compound, space group, functional, result
GaCa3N, "Pm-3m, No. 221", r²SCAN, V/N 23 Å^3/atom
C15H15ClF3NO3S, "P-1, No. 2", r²SCAN+rVV10, nearest-neighbour C–S distance 1.70 Å; nearest-neighbour C–Cl distance 1.73 Å